Calculated properties

LiBaNpF$_{8}$ in P1, No. 1 was studied in r²SCAN+U, where its E$_{VBM}$ − E$_{VBM}$(opposite spin) equals 0.93 eV and its energy of the other spin channel's band edge above the conduction band minimum equals 1.03 eV.

Within r²SCAN+U, Ba$_{3}$CrHf$_{2}$O$_{9}$ in C2/m, No. 12 is found to have a shortest Cr–O bond length of 1.93 Å, a shortest Hf–O bond length of 2.06 Å and a shortest Ba–O bond length of 2.83 Å.

Within DFT (r2SCAN), CaAgSn$_{2}$S$_{4}$ in P2/m, No. 10 (remark: metallic, and in good metals electrons carry most of the heat) is found to have a bulk modulus divided by modulus of rigidity of 2.23, a speed of sound (longitudinal) of 4.59 km s⁻¹, a shear sound velocity of 2.43 km s⁻¹, a v$_{m}$ of 2.72 km s⁻¹, a Debye temperature of 287 K and a κ$_{min}$ of 0.66 W m-1 K-1.

Within r²SCAN shifted to the HSE06 gap, Na2CuP2O7 in C2/c is found to have a photon energy at which the direct absorption coefficient reaches 1 μm⁻¹ of 4.33 eV, a theoretical blueshift of the absorption onset from the bandgap of 0.02 eV, a photon energy at which the direct absorption coefficient reaches 10 μm⁻¹ of 4.35 eV, an absorption coefficient at 589 nm from direct transitions of 0.00 per μm and an ideal solar conversion efficiency of a 0.5 micron thick PV cell without phonon-assisted absorption of 0.0 %.

Within hybrid DFT (HSE06), ordered CoSb$_{0.25}$As$_{0.75}$ in Pm, No. 6 is found to have a largest unsigned sphere-projected magnetic moment among cobalt sites of 1.78 μB.

Within DFT (r2SCAN), YScMgRu in P4mm is found to have a density of electronic states at ε$_{F}$ of 0.53 per eV per atom.

Within DFT (r2SCAN), LaAu$_{3}$Ga$_{2}$ in C2/m, No. 12 is found to have an interband contribution to ε$_{2}$ at 0.5 eV of 100, an interband contribution to ε$_{2}$ at 0.75 eV of 60, an interband contribution to ε$_{2}$ at 1 eV of 37, an interband contribution to ε$_{2}$ at 1.25 eV of 28, an interband contribution to ε$_{2}$ at 1.5 eV of 22 and an interband contribution to ε$_{2}$ at 2 eV of 15.

Within r²SCAN+rVV10, CsBaTaS4 in P21/m is found to have a shortest Ta–S bond length of 2.26 Å, a shortest Ba–S bond length of 3.17 Å and a shortest Cs–S bond length of 3.58 Å.

LaCuO$_{3}$ in Pbcm, No. 57 was studied in DFT (r2SCAN), where its hole effective mass along the c axis equals 2.1 m_e, its effective mass of holes in the b direction equals 4.8 m_e and its effective mass of holes in the a direction equals 9.5 m_e.

CaLaNi$_{2}$ in R3m, No. 160 was studied in r²SCAN+rVV10, where its volume dependence of the magnetic moment, ∂ln m/∂ln V equals -0.65 and its bulk modulus of elasticity equals 35.4 GPa.

Within DFT (r2SCAN), Ti$_{3}$TaIr$_{2}$ in P4/mmm, No. 123 is found to have an average atomic basin volume of titanium from Bader analysis of 9.7 Å^3, an average atomic basin volume of tantalum from Bader analysis of 21.1 Å^3 and an average atomic basin volume of iridium from Bader analysis of 21.8 Å^3.

MgZnZrO$_{4}$ in Imma, No. 74 was studied in DFT (r2SCAN), where its C$_{44}$ equals 97.1 GPa, its C$_{55}$ equals 83.2 GPa and its C$_{66}$ equals 55.3 GPa.